formula, space group, observed, theory, result
RuTiMgS₄, No. 74, -, r²SCAN, ρ 3.82 g/cm³; energy above the convex hull of competing phases 130 meV per atom; cohesive energy per atom 4.66 eV atom⁻¹; DOS at the Fermi level 0.25 per eV per atom
hexagonal lanthanum sesquioxide, No. 164, "density 6.51 g/cm³ (hexagonal, X-ray), cohesive energy 7.04 eV per atom", r²SCAN, ρ 6.58 g/cm³; energy above the convex hull of competing phases -446 meV per atom; cohesive energy per atom 6.96 eV atom⁻¹
Sn₄MgTe₅, No. 12, -, r2SCAN+rVV10, ρ 6.14 g/cm³; energy above the convex hull of competing phases 25 meV per atom; cohesive energy per atom 3.23 eV atom⁻¹
Rb3CuO2, P41212, -, r2SCAN+U, ρ 4.17 g/cm³; energy above the convex hull of competing phases 8 meV per atom
BiGeSe₃, No. 160, -, r2SCAN+rVV10, ρ 6.79 g/cm³; energy above the convex hull of competing phases 114 meV per atom; cohesive energy per atom 3.19 eV atom⁻¹; DOS at the Fermi level 0.57 per eV per atom
InNbRu₂, No. 225, -, r2SCAN+rVV10, ρ 10.77 g/cm³; cohesive energy per atom 6.08 eV atom⁻¹; DOS at the Fermi level 0.044 per eV per atom
LiTiS2, R-3m, -, r²SCAN, ρ 3.04 g/cm³; cohesive energy per atom 4.67 eV atom⁻¹; DOS at the Fermi level 0.268 per eV per atom
Ti₅Ge₃, No. 193, -, r²SCAN, ρ 5.92 g/cm³; energy above the convex hull of competing phases -44 meV per atom; cohesive energy per atom 5.13 eV atom⁻¹; DOS at the Fermi level 0.55 per eV per atom
Ta₂MgLiHO₄, No. 188, -, r²SCAN, ρ 7.94 g/cm³; energy above the convex hull of competing phases 123 meV per atom; cohesive energy per atom 5.88 eV atom⁻¹
CaGeO3, Imma, "CaGeO3 (perovskite, Pnma): density 5.17 g/cm³", r²SCAN, ρ 5.15 g/cm³; cohesive energy per atom 5.36 eV atom⁻¹
CsLi11B2P2(PO4)4, Imm2, -, r2SCAN+rVV10, ρ 2.42 g/cm³; energy above the convex hull of competing phases 116 meV per atom; cohesive energy per atom 4.97 eV atom⁻¹
V₂Ti₂BeMgO₈, No. 36, -, r2SCAN+U, ρ 4.15 g/cm³; energy above the convex hull of competing phases 39 meV per atom